{"compound": "K4Hf5O12", "space_group": "P-3m1", "system": "ion: Li, by: interstitial, directions: 1", "method": "r2SCAN (on a learned potential's structures, which DFT didn't relax again where its forces were small, with any size correction from that potential's own relaxations)", "migration barrier for interstitial Li along the easiest path [eV]": 1.12}